Calculated properties

| crystal | space group | method | volume [A^3/atom] |
|---|---|---|---|
| orthorhombic ZrSi₂O₆ | C222 | LDA | 16.7 |